Calculated properties

With DFT-PBEsol, we obtain for CuInGeS4 (space group I-4) (+3% biaxial strain in the (100) plane, other dimensions held) (remark: doubtful) a mean electronic relative permittivity of 7.915 and a long-wavelength refractive index (mean over directions) of 2.813.